DFT results

We ran HSE06 (relaxed in HSE06) on an O vacancy in amorphous In-W-Zn oxide (In:W:Zn = 3:1:2) (mean over sites) (remark: a learned potential made the glass; probably too shallow; leaves out levels buried in the valence band, so may be too shallow; some of its traps are shallow in r2SCAN, and may ionise in a larger cell) and found that its filled Kohn-Sham defect level relative to the conduction band minimum (charge 0) is -1.77 eV.
When interstitial H in amorphous In-Nb oxide (In:Nb = 5:1) (mean over sites) is calculated with HISS (remark: a learned potential made the glass; not checked against measurements; leaves out levels buried in the valence band, so may be too shallow; some of its traps are shallow in r2SCAN, and may ionise in a larger cell), the filled Kohn-Sham defect level relative to the conduction band minimum (charge -1, as a hydroxyl beside two trapped electrons) is -1.78 eV.
When interstitial hydrogen in amorphous indium tantalum oxide (In:Ta = 5:1) (site average) is calculated with HISS (remark: a learned potential made the glass; not checked against measurements; leaves out levels buried in the valence band, so may be too shallow; some of its traps are shallow in r2SCAN, and may ionise in a larger cell), the filled Kohn-Sham defect level relative to the conduction band minimum (charge -1, as a hydroxyl beside two trapped electrons) is -1.42 eV.
We ran DFT-HSE06 on an O vacancy in amorphous In-Hf oxide (In:Hf = 5:1) (mean over 5 sites with 3 In around the O site) (remark: a learned potential made the glass; probably too shallow; leaves out levels buried in the valence band; some of its traps are shallow in r2SCAN, and may ionise in a larger cell) and found that its filled Kohn-Sham defect level relative to the conduction band minimum (charge 0) is -1.18 eV.
When V_O containing one H in amorphous In_3Si_1Zn_2O_x (site average) is calculated with DFT-HSE06 (remark: a learned potential made the glass; not checked against measurements; leaves out levels buried in the valence band, so may be too shallow; some of its traps are shallow in r2SCAN, and may ionise in a larger cell), the filled Kohn-Sham defect level relative to the conduction band minimum (charge -1) is -0.86 eV.
We ran HISS on V_O in a-In-W-O (In:W = 5:1) (site average) (remark: a learned potential made the glass; leaves out levels buried in the valence band, so may be too shallow) and found that its filled Kohn-Sham defect level relative to the conduction band minimum (charge 0) is -2.06 eV.
We ran HSE06 (relaxed in HSE06) on an O vacancy holding one H in amorphous In-Y oxide (In:Y = 5:1) (mean over sites) (remark: a learned potential made the glass; not checked against measurements; leaves out levels buried in the valence band, so may be too shallow; some of its traps are shallow in r2SCAN, and may ionise in a larger cell) and found that its filled Kohn-Sham defect level relative to the conduction band minimum (charge -1) is -0.70 eV.
When an O vacancy capturing one H in amorphous In-Sc-O (In:Sc = 5:1) (site average) is calculated with DD-PBE0 (remark: a learned potential made the glass; not checked against measurements; leaves out levels buried in the valence band, so may be too shallow; some of its traps are shallow in r2SCAN, and may ionise in a larger cell), the filled Kohn-Sham defect level relative to the conduction band minimum (charge -1) is -1.59 eV.